Simulation summary

Crystal & Case & Theory & Remark & Lower bound of log10 of the oxidized-Mo-to-Si3N4 uptake-rate ratio at 150 °C & Upper limit of the base-10 logarithm of the uptake rate on oxidised molybdenum relative to Si3N4 at 150 °C \\
\hline
amorphous MoO3 with 4.1 OH per nm² (a model of molybdenum's native oxide) versus amorphous Si3N4 with 4.3 NH2 and 4.3 NH per nm² & initial uptake of tris(acetylacetonato)ruthenium with no inhibitor, precursor at 10 Pa & transition-state theory on rev-vdW-DF2//r²SCAN+rVV10 (no better than guessing on published processes) & this method missed its lab check on sticking probabilities; first steps on ideal surfaces, not a film's selectivity; one patch of a glass that a learned potential made; the limits are for a further step that takes 1 s or no time; the slab has a lower form; this approach missed its lab check on selectivity; uptake on oxidised Mo is rough & 12.3 & 16.0 \\